Calculated properties

## antiperovskite Ba3SnO (Pm-3m), -3% uniaxial strain along [001]
PBEsol results
lowest optical phonon frequency at Γ (imaginary shown as negative): 32.35 cm-1

## monoclinic AsLi5O5 (C2/m, monoclinic)
HSE06 results
remark: doubtful
orientationally averaged effective hole mass (harmonic average): 1.995 m₀

## triclinic Ba7Li2O40P12Sn2 (P-1, triclinic)
PBEsol results
formation energy: -2.6 eV/atom

## trigonal Hg2MgSeTe2 (P3m1, trigonal)
PET-OMat-S (machine-learned potential) results
elastic tensor component C44: 11.98 GPa
Poisson's ratio ν_H in the Hill approximation: 0.330
speed of sound (longitudinal, polycrystalline): 2.930 km s⁻¹
transverse sound velocity v_t of the polycrystalline aggregate: 1.475 km s⁻¹
Debye temperature derived from elastic moduli: 152.6 K